{"formula": "hydroxyl-terminated wurtzite ZnO(0001) with bridging OH at a surface density of 5.6 nm⁻²", "case": "surface O atom (bonded to 2 Zn, and to Ga of the adsorbate; 0.2 Å above the adsorbate-free surface's top heavy atom) beside the adsorbed product of the step O-GaMe2* + H2O → O-GaMe(OH)* + CH4 (earlier: GaMe3 binds at O-H and loses Me as CH4), adsorption density 0.92 nm⁻²", "xc": "r2SCAN+rVV10", "remark": "the slab has an unscreened polarization field; the product may have lower forms", "O-Zn bond length (min) [angstrom]": 1.96, "max. O-Zn bond distance [angstrom]": 2.12, "bond length between surface O and adsorbate Ga [angstrom]": 1.81}